DFT (r2SCAN) run on CoNi2Cu5 [C2/m] finished: optical reflectance for 589 nm light = 63.18 %, refractive index at 589 nm = 2.217, Im(ñ) at 589 nm = 3.707, refractive index at 193 nm = 1.197, Im(ñ) at 193 nm = 1.901
vdW-DF run on gittinsite (CaO7Si2Zr) (remark: doubtful: it includes the strain energy of another functional's geometry) finished: ΔH_f = -3.18 eV per atom
DFT-PBEsol run on Ca4Al2Ge2AsP [Pm] finished: cell volume per atom = 23.7 Å^3/atom
PBEsol+DMFT run on NiPrRhSbSn [No. 129] finished: largest screened d-shell local moment in the paramagnetic phase = 0.117 μ_B, maximum instantaneous local moment of a d shell = 1.174 μ_B, ratio of the quasiparticle effective mass to the band mass = 1.124
DFT (r2SCAN) run on Al3Co2Fe2Si [No. 123], P4/mmm-type order, 17% pairs of dissimilar atoms (remark: doubtful) finished: DOS within ~0.4 eV of E_F = 0.584 states/eV per atom, spin polarisation near the Fermi level = -65.73 %, highest spin magnetic moment among all atomic sites = 0.629 μ_B
r2SCAN+rVV10 run on rutile O2Sn finished: reciprocal of the direction-averaged inverse hole effective mass = 1.403 m_0
DFT-PBEsol run on C6MoSi4W [No. 156] finished: cell volume per atom = 11.1 Å^3/atom
r2SCAN+D3(BJ) run on C12H12I4CuN2 [No. 2] (remark: doubtful: a missing or small moment may come from starting with too little spin, or none) finished: DOS within ~0.4 eV of E_F = 0.108 states/eV per atom